{"formula": "Zn₂Hg₂SeTe₃", "sg": "#115", "case": "zinc-site vanadium, 1 out of 8", "xc": "r2SCAN+D3(BJ)-ATM", "remark": "doubtful: it includes the strain energy of another functional's geometry", "substitutional energy [eV]": 0.47}
{"formula": "Al₅W", "sg": "#15", "case": "tungsten-site molybdenum, 1 out of 6", "xc": "PBEsol", "substitutional energy [eV]": -0.51}
{"formula": "Al₄Ta₂Sc", "sg": "#139", "case": "tantalum-site zirconium, 1 out of 8", "xc": "PET-OMAD-S (machine-learned potential)", "substitutional energy [eV]": -0.06}
{"formula": "Sn₃Ba₂S₈", "sg": "#12", "case": "sulfur-site bromine (site 2 of 3), 1 out of 16", "xc": "r2SCAN", "substitutional energy [eV]": -0.23}
{"formula": "AgNi₃Ca₂Sb₄", "sg": "#115", "case": "silver-site gold, 1 out of 4", "xc": "LDA", "remark": "doubtful: it includes the strain energy of another functional's geometry", "substitutional energy [eV]": -0.26}
{"formula": "strontium boride", "sg": "#221", "case": "strontium-site calcium, 1 out of 8", "xc": "r2SCAN", "substitutional energy [eV]": 0.38}
{"formula": "InCa₄Sb", "sg": "#123", "case": "antimony-site phosphorus, 1 out of 4", "xc": "HSE06", "substitutional energy [eV]": 0.32}
{"formula": "PtTe", "sg": "#194", "case": "platinum-site antimony, 1 out of 16", "xc": "r2SCAN", "remark": "doubtful: two programs disagree under PBEsol", "substitutional energy [eV]": 1.30}